Simulation summary

At the hybrid DFT (HSE06) level, HgCd2S2Se [P3m1] (on the lattice of HgZn2S2Se) shows a computed smallest direct gap of 1.425 eV.

According to DFT (LDA), Cd2SSe [Amm2] (remark: doubtful: it includes the strain energy of another functional's geometry) has an E_f of -0.4 eV/atom.

According to PBE+D3(BJ), B3N4Sc [P-6m2] (same cell size and shape as AlB3N4) has an average nearest-neighbor distance of 1.565 Å and a mean distance between the scandium site and the 3 closest atoms of 1.564 Å.

According to DFT-PBEsol, Cd2Mg2O7Zn3 [R3m] (remark: doubtful: it includes the strain energy of another functional's geometry) has an E_f of -1.6 eV/atom.

According to PET-OMAD-S (machine-learned potential), C4Mo3Ti [C2/m] has an E_f of -0.2 eV/atom.

At the optB86b-vdW level, Se [Pbam] shows an average DOS within approximately ±0.2 eV of the Fermi level of 0.494 states/eV per atom, an average electron speed at the Fermi level of 9.661 10⁵ m/s and an energy relative to the P3221 phase of 100.7 meV atom⁻¹.

According to DFT-PBEsol, Mg4ZrSnO8 [P2/m] (remark: without LO-TO splitting) has a highest-frequency Γ mode without LO–TO splitting of 702 cm⁻¹.

As measured, SiC (P63mc) has a band gap of 3.03 eV (6H). According to revPBE, 6H-SiC [P63mc] (started as P63mc (form 2)) has a computed bandgap energy of 2.0 eV.

At the DFT-PBEsol level, CN5Nb2Ti4 [P-3m1] (same cell size and shape as Hf4Nb2CN5) shows an average DOS within approximately ±0.4 eV of the Fermi level of 0.417 states/eV per atom.

At the GLLB-SC level, HfZrO4 [Cmmm] (+2% uniaxial strain along [100]) shows a computed bandgap energy of 6.6 eV.

At the DFT (LDA) level, Li2O6TeZr [R3] shows an average electron effective mass of 0.79 m0.

At the DFT-PBEsol level, NbO4V [Cmmm] ((010) plane strained biaxially by +2%) shows a cell length a of 6.702 Å, a unit-cell edge length b of 6.604 Å, a unit-cell edge length c of 3.009 Å, a ρ of 5.182 g cm⁻³, an average nearest-neighbor distance of 1.990 Å and a minimum distance from V to its nearest neighbors of 1.975 Å.

At the DFT (r2SCAN) level, Al2AsP [F-43m] shows an E_f of -0.7 eV/atom.

According to DFT-PBEsol, Sn2GeSiO8 [Cmm2] has an aggregate shear-wave velocity V_S of 4.319 km/s and a Debye temperature (elastic) of 657.5 K.

Measurements on CdIn2S4 (Fd-3m) find a density of 5 g/cm³. At the DFT (r2SCAN) level, CdIn2S4 [Ama2] shows a ρ of 4.251 g cm⁻³, an average nearest-neighbor distance of 2.467 Å, a cell length a of 8.074 Å, a unit-cell edge length b of 8.084 Å and a unit-cell edge length c of 11.26 Å.

At the DFT (r2SCAN) level, GePtRuSi [P21] (same cell size and shape as PtNiGeSi) shows a computed bandgap energy of 0.0 eV.

According to DFT-PBE, In5N6Sc [Cm] has a hole conductivity effective mass (directional harmonic mean) of 0.228 m0.

According to DFT-PBE, GaO3Sc [R-3] has a ρ of 4.923 g cm⁻³, an average nearest-neighbor distance of 1.989 Å, a cell length a of 5.213 Å, a unit-cell edge length c of 13.99 Å and a mean distance between the scandium site and the 6 closest atoms of 2.135 Å.

According to PBE0@PBE, Al3As2Sb [P3m1] (-1.5% uniaxial strain along [1-100]) has a computed bandgap energy of 1.7 eV.

At the DFT-PBE level, Fe3Ni5Pt2 [C2/m] ((001) plane strained biaxially by +3%) shows a maximum first-shell Fe–neighbour separation r_max of 2.733 Å and a strain along the (001) plane normal of -3.686 %.

According to DFT-PBEsol, P2SrZn2 [P-3m1] has an average electron effective mass of 0.32 m0.

According to PET-MAD-S 1.6 (machine-learned potential), GaIn3N6Sc2 [Cm] (remark: without LO-TO splitting) has a highest-frequency Γ mode without LO–TO splitting of 600 cm⁻¹.

At the rev-vdW-DF2 level, Pb2ZrTiO6 [P4mm] (-2% biaxial strain in the (100) plane) shows a hole conductivity effective mass (directional harmonic mean) of 0.523 m0, a strain energy E_s of 7.617 meV atom⁻¹ and a mean biaxial stress (tension positive) of -4.571 GPa.

At the HSE06@PBE level, SiGeO4 [Cmmm] shows a computed smallest direct gap of 5.044 eV.

At the MACE-MPA-0 (machine-learned potential) level, BiO3Ru [R3m] shows an elastic stiffness coefficient c44 of 45.19 GPa, a Poisson's ratio (Voigt–Reuss–Hill average) of 0.338, a longitudinal acoustic velocity (polycrystalline average) of 4.445 km/s, an aggregate shear-wave velocity V_S of 2.200 km/s and a Debye temperature (elastic) of 308.9 K.

According to DFT-PBE, H6LaNd [R-3m] ([11-20] axis strained by -3%, remaining dimensions unchanged) has a largest on-site spin moment of 2.922 μ_B, a strain energy E_s of 5.393 meV atom⁻¹ and a stress along the uniaxial loading direction (positive for tension) of -5.413 GPa.

At the CHGNet 0.3.0 (machine-learned potential) level, InAl2P3 [Cmc21] shows an atomic volume of 22 Å³/atom.

At the DFT-PBE level, BaO2Sr [R-3m] ((0001) plane strained biaxially by -1.5%) shows a cell length a of 3.764 Å, a unit-cell edge length c of 18.99 Å, a ρ of 5.493 g cm⁻³, an average nearest-neighbor distance of 2.659 Å, a minimum distance from Ba to its nearest neighbors of 2.750 Å and a maximum first-shell Ba–neighbour separation r_max of 2.750 Å.

At the MACE-MPA-0 (machine-learned potential) level, K2NbO6Ta [R3m] shows an atomic volume of 13 Å³/atom.

At the DFT-PBEsol level, HfSnS4 [P21/m] shows a mean distance between the tin site and the 7 closest atoms of 2.706 Å.

According to DFT-PBE, Ag3Cu2In [P-6m2] has an atomic volume of 17 Å³/atom.

According to DFT (r2SCAN), F3KNi [P4/mmm] (P = 1.5 GPa) has an atomic volume of 13 Å³/atom.